DFT results

Formula; System; Theory; Remark; Result
the reaction SiH(CH3)3* → SiH(CH3)2* + CH3* on Mo(110) precovered with 5.3 I per nm²; 1.12 nm² cell; harmonic transition-state theory on RPBE//rev-vdW-DF2; "the barrier may be too high, as the path starts above the reactants' lowest state; the layer rearranges into a higher form than its reference, and a lower one may exist; only an estimate, as no saddle converged; may be too fast, as any rise to the separated fragments isn't counted; the reactant is unbound in this method, so this means little"; "base-10 logarithm of the forward reaction rate constant in s⁻¹ at 200 °C -16.1; base-10 logarithm of the forward reaction rate constant in s⁻¹ at 300 °C -11.7; base-10 logarithm of the forward reaction rate constant in s⁻¹ at 400 °C -8.5"
HCOOH* → HCOO* + H* on Rh(211) precovered with 5.6 Cl/nm²; simulation cell of 1.07 nm² in the surface plane; harmonic transition-state theory on RPBE//rev-vdW-DF2; the reactant is unbound in this method, so this means little; "base-10 logarithm of the forward reaction rate constant in s⁻¹ at 200 °C 5.9; base-10 logarithm of the forward reaction rate constant in s⁻¹ at 300 °C 7.2; base-10 logarithm of the forward reaction rate constant in s⁻¹ at 400 °C 8.0"
reaction CoCp(CO)2* → CoCp(CO)* + CO* on Co/Si-terminated CoSi2(110); -; harmonic transition-state theory on RPBE//rev-vdW-DF2; it probably has a faster way to split; "base-10 logarithm of the forward reaction rate constant in s⁻¹ at 200 °C 8.3; base-10 logarithm of the forward reaction rate constant in s⁻¹ at 300 °C 9.2; base-10 logarithm of the forward reaction rate constant in s⁻¹ at 400 °C 9.7; log10 k_b (s⁻¹ per site, unit coverages) at 300 °C -3.8; log10 of the reaction probability per gas-surface collision at 300 °C -6.8"
reaction Ru(Me-amd)2(CO)2* → Ru(Me-amd)2(CO)* + CO* on Ru(0001) precovered with 5.7 CO per nm²; 1.59 nm² cell, Me-amd: N,N'-dimethylacetamidinate; harmonic transition-state theory on optB88-vdW//rev-vdW-DF2; "the same calculation in rev-vdW-DF2 missed its lab check on clean surfaces' barriers; may be too fast, as any rise to the separated fragments isn't counted"; "base-10 logarithm of the forward reaction rate constant in s⁻¹ at 200 °C 9.7; base-10 logarithm of the forward reaction rate constant in s⁻¹ at 300 °C 10.4; base-10 logarithm of the forward reaction rate constant in s⁻¹ at 400 °C 10.9; log10 γ (reaction probability per gas-phase collision with the surface, no blocking by the layer, 300 °C) 0.0"
step SiH(CH3)3* → Si(CH3)3* + H* on hfac-precovered Ir(111) (1.9 hfac/nm²); 1.61 nm² cell, hfac: hexafluoroacetylacetonate; harmonic transition-state theory on r²SCAN+rVV10//rev-vdW-DF2; "the same calculation in rev-vdW-DF2 missed its lab check on clean surfaces' barriers; may be too fast, as any rise to the separated fragments isn't counted"; "base-10 logarithm of the forward reaction rate constant in s⁻¹ at 200 °C 12.4; base-10 logarithm of the forward reaction rate constant in s⁻¹ at 300 °C 12.3; base-10 logarithm of the forward reaction rate constant in s⁻¹ at 400 °C 12.3"